{"compound": "Al3ZnNi4(110)", "space_group": "P4/mmm", "system": "film thickness 8.1 Å", "method": "AM05", "remark": "doubtful: it includes the strain energy of another functional's geometry", "specific surface energy [J m-2]": 2.07}
{"compound": "TiLi2Cs2O4", "space_group": "P-1", "system": "substitutional N impurity at the O site (NO) (site 2 of 4), 1/16 substitution", "method": "r2SCAN", "substitutional energy [eV]": 5.37}
{"compound": "wolframite-type nickel(II) tungstate", "system": "substitutional P impurity at the Ni site (PNi), 1/4 substitution", "method": "PBEsol", "remark": "not the ground state", "theoretical occupied-unoccupied gap [eV]": 0.000}
{"compound": "Ti3ZrGe2", "space_group": "I4mm", "method": "r²SCAN+SOC", "DOS near EF (about ±0.2 eV) [states/eV per atom]": 0.949}
{"compound": "Ti2VMo5N4", "space_group": "Pmm2", "system": "neutral Mo vacancy (site 1 of 5), 24-atom cell", "method": "PBEsol", "DOS near EF (about ±0.4 eV) [states/eV per atom]": 0.619}
{"compound": "GaInCu2Te4", "space_group": "I-42m", "system": "substitutional Al impurity at the In site (AlIn), 1/4 substitution", "method": "vdW-DF-C09", "substitutional energy [eV]": -0.36}
{"compound": "Al3Au4(110)", "space_group": "I4/mmm", "system": "film thickness 9.8 Å", "method": "PBEsol", "specific surface energy [J m-2]": 0.81}
{"compound": "Zr2Al4C5", "space_group": "R-3m", "system": "substitutional As impurity at the Al site (AsAl) (site 2 of 2), 1/12 substitution", "method": "SG4", "DOS near EF (about ±0.4 eV) [states/eV per atom]": 0.114}
{"compound": "Nb2IrSi2", "space_group": "C2/m", "system": "Bi substituting for Si (next to 1 Ir, 7 Nb and 1 Si), 1 in 12", "method": "HSE06", "DOS near EF (about ±0.4 eV) [states/eV per atom]": 0.336}
{"compound": "Bi2Sn4P(10-11)", "space_group": "R-3m", "system": "film thickness 3.7 Å", "method": "r2SCAN", "⟨dNN⟩ [Å]": 2.870, "vertical distance between the film's topmost and bottommost nuclei [Å]": 2.595, "shortest interatomic distance d_min [Å]": 2.729}
{"compound": "CuNiRu2", "space_group": "P4/mmm", "method": "HSE06", "DOS near EF (about ±0.4 eV) [states/eV per atom]": 0.779}
{"compound": "ε-InAu3(001)", "system": "film thickness 10.3 Å", "method": "optB88-vdW", "work function φ [eV]": 5.15}
{"compound": "Au2Pt7(0001)", "space_group": "P-31m", "system": "film thickness 6.9 Å", "method": "vdW-DF-C09", "DOS near EF (about ±0.2 eV) [states/eV per atom]": 1.783}
{"compound": "GaMn2W(110)", "space_group": "P4/mmm", "system": "film thickness 8.4 Å", "method": "HSE06", "DOS near EF (about ±0.2 eV) [states/eV per atom]": 0.395, "spin polarization near the Fermi level [%]": 3.02, "maximum site-projected spin moment [μB]": 3.570}
{"compound": "Cr4ZnC2P", "space_group": "P-6m2", "system": "(11-20) surface, 7.2 Å film", "method": "PBEsol", "work function φ [eV]": 4.49}
{"compound": "Zn3Hg2Se3Te2", "space_group": "Cm", "method": "PBEsol", "remark": "without LO-TO splitting", "top zone-centre optical mode [cm⁻¹]": 210}